{"formula": "Ga2Au2ScLa", "sg": "P-3m1", "case": "197Au Mössbauer parameters", "xc": "DFT (r2SCAN)", "quadrupole splitting (Au) [mm/s]": 2.37, "field gradient Vzz (Au) [×10²¹ V/m²]": 22.3, "field gradient's asymmetry (Au)": 0.00}
{"formula": "YIrAs", "sg": "I41md", "case": "193Ir Mössbauer spectrum", "xc": "DFT (r2SCAN)", "quadrupole splitting (Ir) [mm/s]": 4.92, "field gradient Vzz (Ir) [×10²¹ V/m²]": 30.1, "field gradient's asymmetry (Ir)": 0.60}
{"formula": "Cd2HgTl3F9", "sg": "P-3m1", "xc": "DFT (r2SCAN)", "field gradient Vzz (Hg) [×10²¹ V/m²]": 1.45, "field gradient's asymmetry (Hg)": 0.00, "quadrupole coupling size (Hg) [MHz]": 13.5, "highest NQR line (Hg) [MHz]": 6.76}
{"formula": "Al2Ir2CoHf2Mg", "sg": "P-4m2", "xc": "r2SCAN with spin–orbit coupling", "orbital moments (spins along a, Co) [μB]": 0.048}
{"formula": "In8IrCe2", "sg": "P4/mmm", "xc": "DFT (r2SCAN)", "width of hyperbolic range [eV]": 0.00}
{"formula": "Pt9Pd2V", "sg": "P4/mmm", "xc": "r2SCAN with spin–orbit coupling", "magnetic anisotropy constant [MJ/m³]": 1.52, "magnetic anisotropy energy [meV per magnetic atom]": 1.7}
{"formula": "Mn2Ag3Cl8", "sg": "C2/m", "xc": "r2SCAN+U+rVV10", "magnetic moment [μB/atom]": 0.7}
{"formula": "PbYCuS3", "sg": "Pnma", "xc": "DFT (r2SCAN)", "rms displacement at 298 K (Cu, a) [Å]": 0.103, "rms displacement at 298 K (Cu, b) [Å]": 0.122, "rms displacement at 298 K (Cu, c) [Å]": 0.127, "rms displacement at 298 K (S, a) [Å]": 0.096, "rms displacement at 298 K (S, b) [Å]": 0.091, "rms displacement at 298 K (S, c) [Å]": 0.093}